GGA-PBEsol predicts that Hg1 Mg2 O5 Zn2 [R3m, No. 160] has a lowest optical phonon at the zone centre (negative if imaginary) of 22.50 cm⁻¹.

MACE-MPA-0 (machine-learned potential) predicts that Co4 Mn3 Zn1 [R-3m, No. 166] has a lowest optical phonon at the zone centre (negative if imaginary) of 131.6 cm⁻¹.

r2SCAN+D3(BJ) predicts that Se3 Ta1 Te1 W1 [P3m1, No. 156] (+3% shear strain between [0001] and [1-100]) has a lowest optical phonon at the zone centre (negative if imaginary) of 17.92 cm⁻¹.

HSE gives Cu2 Mg3 Pb1 [P4/mmm, No. 123] a lowest optical phonon at the zone centre (negative if imaginary) of 44.11 cm⁻¹.